We ran PBEsol on Cd3Zn2Se5 (I-4m2) and found that its crystal density is 5.558 g cm⁻³, its mean nearest-neighbour distance is 2.528 Å, its lattice constant a is 4.158 Å, its c lattice constant is 29.82 Å and its average of the 4 shortest interatomic distances from the Se site is 2.561 Å.